{"formula": "monoclinic Ba2 Bi1 Nb1 O6", "sg": "C2/m, No. 12", "case": "-0.8% strain applied along the [001] axis", "xc": "PBEsol", "static dielectric constant": 136.1}